crystal & space group & method & distance to the next valence band [eV] \\
\hline
ErAcPdSe3 & P21/m & r2SCAN+rVV10 & 0.21 \\
trigonal SrCa$_2$Sb$_2$ & P-3m1 & r2SCAN+rVV10 & 0.37 \\
orthorhombic C$_8$H$_{14}$I$_2$N$_2$ & Cmce & r2SCAN+rVV10 & 0.00 \\
hexagonal LiTlCrO$_4$ & P6$_3$ & r2SCAN meta-GGA & 0.09 \\
monoclinic C$_6$H$_4$Cl$_3$CsN$_2$O$_3$ & P2$_1$/m & r2SCAN+rVV10 & 0.39 \\
trigonal K$_2$HfSb$_2$O$_6$ & P-3m1 & r2SCAN+rVV10 & 0.48 \\
monoclinic Ba$_3$Bi$_2$(PO$_4$)$_4$ & C2/c & r2SCAN meta-GGA & 0.00 \\
triclinic Ba$_2$YGaS$_5$ & P-1 & r2SCAN+rVV10 & 0.11 \\
monoclinic KYP$_2$O$_6$ & C2/c & r2SCAN meta-GGA & 0.07 \\
monoclinic PbNp$_2$O$_8$ & C2/m & r2SCAN meta-GGA & 0.16 \\
KSb(CO3)2 & C2/c & r2SCAN meta-GGA & 0.00 \\
trigonal HgTiMoO$_6$ & P3 & r2SCAN meta-GGA & 0.11 \\